Simulation summary

Crystal, Symmetry, Case, Functional, Remark, CBM effective mass [m_0]
KTlAl2Cl8, Cmmm, -, GGA-PBEsol, -, 0.61
MgGeO3, I4/mcm, -, LAK, -, 0.32
Pb8S2Se3Te3, "Pmm2, no. 25", -, GGA-PBE, doubtful, 1.00
Pb2TiSnO6, "Amm2, no. 38", -, revPBE, -, 0.38
Ga3B3N5As, "Cm, no. 8", +2.4% axial strain in the [100] direction, GGA-PBEsol, -, 0.39
BaCaHf2O6, "Fm-3m, no. 225", -, r²SCAN, -, 0.51
Rb2TaNbO6, Pmm2, at 10 GPa, GGA-PBE, -, 0.42
GeBi3SbTe7, "P3m1, no. 156", external pressure of 1 GPa, LDA (VWN), doubtful: the gap is so narrow that the bands may be inverted, 0.10
Li2TaNbO6, R3, +0.75% biaxial strain in the (11-20) plane, GGA-PBEsol, -, 1.10
GeSi2N4, "Pm, no. 6", -, GFN1-xTB (tight binding), doubtful, 1.32
LaCuSbCl, "R3m, no. 160", -, revPBE, -, 1.70
Ca3SnCl8, "P3m1, no. 156", -, LDA, -, 0.60
HfSiGeO6, "P2, no. 3", -, LDA, -, 0.61
GeSiO4, "P-421m, no. 113", -2.4% biaxial strain parallel to (100), GGA-PBEsol, -, 0.37
ZrGeSi2O8, "C2/m, no. 12", "ε_biax = +2.4% in the (001) plane, all other strains zero", GGA-PBEsol, -, 0.38
Ca3AsSb, "Pmm2, no. 25", +1% biaxial strain parallel to (001), RPBE, doubtful, 0.78
rhombohedral perovskite lanthanum aluminate, -, "ε_biax = +3% in the (11-20) plane, all other strains zero", mBJ, doubtful, 1.78
Y2GeSiO7, "Cm, no. 8", -1.5% axial strain in the [001] direction, GGA-PBE, -, 0.49
B2PN, "P-4m2, no. 115", -, PBE+D3, -, 0.30
Zr2GeSiO8, "I-4, no. 82", +2% biaxial strain parallel to (100), GGA-PBE, -, 1.38
WSSe, Cm, -, GFN1-xTB (tight binding), doubtful, 0.68
LaBiFe2O6, R3, -, GGA-PBE, doubtful, 2.95
Na2Bi2S3Te, "Cm, no. 8", -0.8% axial strain in the [100] direction, PBEsol+D3, -, 0.21
Cs2PdF6, "Fm-3m, no. 225", "uniaxial [111] strain of +2%, laterally clamped", SCAN, -, 3.31